Calculated properties

MgZn3Zr4Rh4 (I4mm), -2.4% uniaxial strain along [001] by optB88-vdW -> mean density of states in a window of roughly ±0.4 eV centred on E_F 0.617 states/eV per atom